tetragonal (P4mm) PbTiO3(001) sandwiched between short-circuited Cu(001) electrodes, 16 cation planes thick, ending in TiO2 below and PbO above, fcc Cu strained to fit the film, abrupt single-domain model, polarized toward the top interface, reached by spontaneous reversal from the opposite polarity, at the interface that the polarization points away from | r2SCAN+rVV10 (remark: not checked against measurements; the electrode is strained by up to 8.7%; the film reconstructed here) | areal density of contacts from the film's O to the electrode's Cu 13.3 per nm² | shortest length of contacts from the film's O to the electrode's Cu 1.92 Å | mean length of contacts from the film's O to the electrode's Cu 1.92 Å | areal density of contacts from the film's Ti to the electrode's Cu 26.6 per nm² | shortest length of contacts from the film's Ti to the electrode's Cu 2.97 Å | mean length of contacts from the film's Ti to the electrode's Cu 2.97 Å